Q: What does PBEsol give for Cu substituting for Zr in HfZrO4 in P-4m2 (1 in 4)?
A: The substitution energy is 11.54 eV.

Q: What does PET-OMat-S+D3(BJ) (machine-learned potential) give for niobium on the titanium site (NbTi) (site 2 of 2) in ordered Hf<sub>0.25</sub>Zr<sub>0.25</sub>Ti<sub>0.5</sub>O<sub>2</sub> in P2, monoclinic (1 of 4 replaced)?
A: The substitution energy is 1.98 eV.

Q: What does MACE-MPA-0 (machine-learned potential) give for ruthenium on the molybdenum site (Ru<sub>Mo</sub>) in VMoN<sub>2</sub> in P-6m2, hexagonal (1 of 8 replaced)?
A: The substitution energy is 1.56 eV.

Q: What does LDA give for bismuth on the palladium site (BiPd) in K<sub>2</sub>PdCl<sub>4</sub> in P4/mmm, tetragonal (1 of 4 replaced)?
A: The substitution energy is -0.35 eV.

Q: What does LDA give for In substituting for Ge (site 5 of 5) in GeC in Cm (1 in 15) (remark: doubtful: it includes the strain energy of another functional's geometry)?
A: The substitution energy is 2.67 eV.

Task: estimate the PBE result for niobium on the titanium site (NbTi) in cubic SrTiO<sub>3</sub> in Pm-3m, cubic (1 of 8 replaced) (remark: doubtful).
Answer: substitution energy 1.01 eV

Task: estimate the revTPSS result for Au substituting for Ru in RuNiSi4 in P4/mmm (1 in 4) (remark: doubtful: it includes the strain energy of another functional's geometry).
Answer: substitution energy 1.38 eV

Task: estimate the PBE+D3 result for Sb substituting for Cd (site 3 of 3) in CdZnTe2 in P3m1 (1 in 12) (remark: doubtful: it includes the strain energy of another functional's geometry).
Answer: substitution energy 2.27 eV

Q: What does LDA give for germanium on the antimony site (GeSb) (site 5 of 6) in ordered In<sub>0.5</sub>Ga<sub>0.5</sub>Sb in P3m1, trigonal (1 of 18 replaced) (remark: doubtful)?
A: The substitution energy is 0.42 eV.

Task: estimate the PBEsol result for lead on the aluminum site (PbAl) in layered α-LiAlO<sub>2</sub> (+1% (0001) biaxial strain ({111} of the parent cubic lattice), 1 out of 13 replaced).
Answer: substitution energy 9.24 eV

Q: What does PET-OMat-S (machine-learned potential) give for nitrogen on the carbon site (NC) in SiC in I-4m2, tetragonal ((001)-oriented, in-plane biaxial strain of +1%, 1 of 27 sites doped)?
A: The substitution energy is -1.35 eV.

Q: What does r2SCAN give for boron on the carbon site (BC) in Nb<sub>3</sub>AlCN<sub>3</sub> in Pmm2, orthorhombic (1 of 4 replaced)?
A: The substitution energy is 0.68 eV.

Task: estimate the PET-MAD-S 1.6 (machine-learned potential) result for phosphorus on the carbon site (PC) in HfZr<sub>3</sub>CN<sub>3</sub> in P3m1, trigonal (1 of 4 replaced).
Answer: substitution energy 0.92 eV

Task: estimate the r2SCAN result for V substituting for Ta (next to 4 Fe and 4 Ta) in Ta3Fe in Fm-3m (1 in 24) (remark: doubtful: it includes the strain energy of another functional's geometry).
Answer: substitution energy 0.21 eV

Q: What does PBEsol give for silicon on the aluminum site (SiAl) in CdInAlO<sub>4</sub> in R3m, rhombohedral (1 of 4 replaced)?
A: The substitution energy is 1.16 eV.

Task: estimate the MACE-MPA-0 (machine-learned potential) result for Al substituting for Ge (site 5 of 5) in Ge5Si7 in P1 (1 in 10).
Answer: substitution energy 0.45 eV